Simulation summary

Crystal & Symmetry & Case & Theory & Remark & Result & experiment \\
\hline
Pd5ZnSe & P4/mmm & - & AM05 & - & cell volume per atom 15.2 Å³/atom & - \\
titanium(II) sulfide & P63/mmc & (10-10) in-plane biaxial strain of -2.4%, no out-of-plane cell relaxation & r2SCAN+rVV10 & - & calculated VBM–CBM gap 0.00 eV & - \\
La3CoSn & Pm-3m & -1.6% (111) biaxial strain & HSE06 & without LO-TO splitting & ω_max(Γ) 133 cm⁻¹ & - \\
chalcopyrite copper gallium disulfide & - & - & B3LYP & - & calculated VBM–CBM gap 2.44 eV & band gap = 2.4 eV (chalcopyrite, 300 K) \\